Within PBEsol, a (10-11)-oriented Ni₂AuSn₄ surface in R-3m (3.6 Å thick) is found to have a surface energy σ of 0.9 J/m^2.
Within PBEsol, the (100) surface of BaCaPt in P4/nmm (4.7 Å film) is found to have a surface energy σ of 0.3 J/m^2.